DFT results

Q: What does HSE06 hybrid DFT give for InGaAl4Sb2As4 (space group Cm)?
A: The mixing enthalpy with respect to Cm InGaAl4Sb6 and Cm InGaAl4As6 is 25.73 meV per atom.